crystal  space group  case  functional  remark  result  experiment
PtCoTe2  P-3m1, trigonal  -  PET-OMat-S (machine-learned potential)  -  shear modulus (Hill average) 25.27 GPa; Young's modulus (Hill average) 70.13 GPa; elastic constant C11 141.1 GPa; elastic constant C12 77.57 GPa; elastic constant C13 81.17 GPa; elastic constant C33 180.6 GPa  -
AuAgSr2Sb2  P-6m2, hexagonal  -  PET-OMat-S (machine-learned potential)  -  shear modulus (Hill average) 24.94 GPa; Young's modulus (Hill average) 63.11 GPa; elastic constant C11 107.2 GPa; elastic constant C12 43.56 GPa; elastic constant C13 22.71 GPa; elastic constant C33 49.67 GPa  -
TiSnPb2O6  P4mm, tetragonal  -  DFT-PBE  -  shear modulus (Hill average) 29.71 GPa; Young's modulus (Hill average) 78.16 GPa; elastic constant C11 174.9 GPa; elastic constant C12 92.17 GPa; elastic constant C13 53.29 GPa; elastic constant C33 52.44 GPa  -
Ga2TeSe  R3m, rhombohedral  -  PBE+D3(BJ)  -  shear modulus (Hill average) 17.52 GPa; Young's modulus (Hill average) 43.77 GPa; elastic constant C11 80.19 GPa; elastic constant C12 20.33 GPa; elastic constant C13 12.71 GPa  -
Ti2PbSrO6  Pmm2, orthorhombic  -  DFT-PBEsol  -  shear modulus (Hill average) 71.72 GPa; Young's modulus (Hill average) 180.0 GPa; Poisson's ratio (Hill average) 0.255; longitudinal speed of sound in a polycrystal 5.718 km/s; transverse speed of sound in a polycrystal 3.280 km/s  -
MoTa4C5  R-3m, rhombohedral  -  PET-MAD-S 1.6 (machine-learned potential)  -  shear modulus (Hill average) 140.3 GPa; Young's modulus (Hill average) 357.5 GPa; elastic constant C11 440.1 GPa; elastic constant C12 150.4 GPa; elastic constant C13 202.0 GPa; elastic constant C33 383.5 GPa  -
ZnMg3O4  Cmmm, orthorhombic  -  PET-OMAD-S (machine-learned potential)  -  shear modulus (Hill average) 107.2 GPa; Young's modulus (Hill average) 266.1 GPa; energy relative to the Pm-3m structure 3.83 meV/atom  -
orthorhombic InS  -  -  DFT (LDA)  -  shear modulus (Hill average) 22.38 GPa; Young's modulus (Hill average) 56.33 GPa; Poisson's ratio (Hill average) 0.259; longitudinal speed of sound in a polycrystal 3.556 km/s; transverse speed of sound in a polycrystal 2.029 km/s  -
fcc Al  -  -  PET-OMAD-S (machine-learned potential)  -  shear modulus (Hill average) 37.09 GPa; Young's modulus (Hill average) 96.61 GPa; Poisson's ratio (Hill average) 0.302; longitudinal speed of sound in a polycrystal 6.876 km/s; transverse speed of sound in a polycrystal 3.660 km/s; elastic Debye temperature 481.4 K  shear modulus = 25 GPa, Young's modulus = 72 GPa (pure, soft), Poisson's ratio = 0.34 (face-centered cubic), longitudinal speed of sound = 6320 m/s (acoustic wave velocities), transverse speed of sound = 3133 m/s, Debye temperature = 394 K (fcc)
monoclinic InSe  C2/m, monoclinic  -  PET-OMat-S+D3(BJ) (machine-learned potential)  -  shear modulus (Hill average) 11.93 GPa; Young's modulus (Hill average) 31.11 GPa; energy relative to the P63/mmc structure -0.54 meV/atom; Poisson's ratio (Hill average) 0.303  -
Cs3P  Fm-3m  at 2 GPa  DFT (LDA)  -  shear modulus (Hill average) 8.38 GPa; Young's modulus (Hill average) 23.01 GPa; elastic constant C11 31.40 GPa; elastic constant C12 29.28 GPa; elastic constant C44 23.12 GPa  -
SiO2  I41/amd, tetragonal  -  rigid-ion Morse (force field)  doubtful: it relaxed to a cell whose proportions differ from the given one's by over 8%  shear modulus (Hill average) 92.84 GPa; Young's modulus (Hill average) 249.0 GPa; elastic constant C11 380.2 GPa; elastic constant C12 301.9 GPa; elastic constant C13 224.5 GPa; elastic constant C33 246.6 GPa  SiO2 (amorphous, fused silica): Young's modulus = 72.4 GPa (298 K); SiO2 (amorphous, vitreous): shear modulus = 31 GPa (298 K)
Al4As3P  P-43m, cubic  -  PET-OMAD-S (machine-learned potential)  -  shear modulus (Hill average) 37.24 GPa; Young's modulus (Hill average) 95.07 GPa; elastic constant C11 103.7 GPa; elastic constant C12 54.37 GPa; elastic constant C44 49.08 GPa; Poisson's ratio (Hill average) 0.276  -
Al2Cu2Pt  R3m, rhombohedral  -  EAM (force field)  doubtful: it relaxed to a cell whose proportions differ from the given one's by over 8%  shear modulus (Hill average) 38.18 GPa; Young's modulus (Hill average) 103.5 GPa; elastic constant C11 190.9 GPa; elastic constant C12 100.1 GPa; elastic constant C13 76.54 GPa; elastic constant C33 183.9 GPa  -
AlGaSb2  P-4m2, tetragonal  -  DFT-PBE  -  shear modulus (Hill average) 29.00 GPa; Young's modulus (Hill average) 72.18 GPa; elastic constant C11 90.77 GPa; elastic constant C12 17.33 GPa; elastic constant C13 33.32 GPa  -
Ga2InSbAs2  P3m1, trigonal  -  DFT-r2SCAN  -  shear modulus (Hill average) 34.00 GPa; Young's modulus (Hill average) 85.53 GPa; elastic constant C11 108.6 GPa; elastic constant C12 36.64 GPa; elastic constant C13 29.30 GPa; elastic constant C33 122.2 GPa  -
Al3LuO6  R3, rhombohedral  -  MACE-MPA-0+D3(BJ) (machine-learned potential)  -  shear modulus (Hill average) 104.9 GPa; Young's modulus (Hill average) 267.6 GPa; elastic constant C11 378.8 GPa; elastic constant C12 166.2 GPa; elastic constant C13 103.5 GPa; elastic constant C33 307.3 GPa  -
NbHf2IrO8  Cmm2, orthorhombic  -  MACE-MPA-0 (machine-learned potential)  -  shear modulus (Hill average) 77.32 GPa; Young's modulus (Hill average) 207.1 GPa; Poisson's ratio (Hill average) 0.339; longitudinal speed of sound in a polycrystal 6.056 km/s; transverse speed of sound in a polycrystal 2.989 km/s; elastic Debye temperature 432.6 K  -
zinc-blende CdSe  -  -  DFT (LDA)  -  shear modulus (Hill average) 16.48 GPa; Young's modulus (Hill average) 45.04 GPa; elastic constant C11 68.82 GPa; elastic constant C12 49.74 GPa; elastic constant C44 23.78 GPa  CdSe (F-43m): Young's modulus = 53 GPa (film, on GaSb (211)B substrate, nanoindentation); CdSe (P63mc): shear modulus = 15.3 GPa
AlIn7N8  Cm, monoclinic  -  MACE-MPA-0+D3(BJ) (machine-learned potential)  -  shear modulus (Hill average) 56.31 GPa; Young's modulus (Hill average) 147.6 GPa; Poisson's ratio (Hill average) 0.311; Vickers hardness (empirical estimate) 8.503 GPa; longitudinal speed of sound in a polycrystal 5.607 km/s; transverse speed of sound in a polycrystal 2.937 km/s  -
MoReO6  P4/mnc, tetragonal  -  DFT (LDA)  -  shear modulus (Hill average) 121.9 GPa; Young's modulus (Hill average) 268.1 GPa; highest zone-centre vibration of the computed cell 1035 cm⁻¹; energy relative to the P4212 order -10.46 meV/atom; Poisson's ratio (Hill average) 0.099; longitudinal speed of sound in a polycrystal 6.764 km/s  -
Mg2PI  R3m, rhombohedral  at the lattice parameters of Mg2PBr  PBE+D3(BJ)  -  shear modulus (Hill average) 12.13 GPa; Young's modulus (Hill average) 33.33 GPa; elastic constant C11 77.74 GPa; elastic constant C12 49.69 GPa; elastic constant C13 22.52 GPa  -
AgPSe2  C2/m, monoclinic  -  MACE-MPA-0 (machine-learned potential)  doubtful: it relaxed to a cell whose proportions differ from the given one's by over 8%  shear modulus (Hill average) 7.85 GPa; Young's modulus (Hill average) 21.32 GPa; Poisson's ratio (Hill average) 0.358; longitudinal speed of sound in a polycrystal 2.635 km/s; transverse speed of sound in a polycrystal 1.240 km/s; elastic Debye temperature 143.8 K  -
cubic Sr2Si  Fm-3m, cubic  -  BLYP+D3(BJ)  -  shear modulus (Hill average) 16.93 GPa; Young's modulus (Hill average) 42.96 GPa; elastic constant C11 68.35 GPa; elastic constant C12 12.18 GPa; elastic constant C44 11.92 GPa  -